| crystal | space group | system | theory | lowest optical phonon at the zone centre (negative if imaginary) [cm⁻¹] |
|---|---|---|---|---|
| VSiCSn | P3m1 | - | PET-OMat-S (machine-learned potential) | 79.68 |
| I3Sb | - | nanosheet, biaxially strained in plane by +1.6% | PBEsol | 25.33 |